Computed values

Zn2CuSc (#63)
functional: r2SCAN
quadrupole coupling size (Cu): 21.8 MHz
highest NQR line (Cu): 11.1 MHz
field gradient Vzz (Zn): -2.79 ×10²¹ V/m²
field gradient's asymmetry (Zn): 0.96
quadrupole coupling size (Zn): 8.23 MHz
highest NQR line (Zn): 2.19 MHz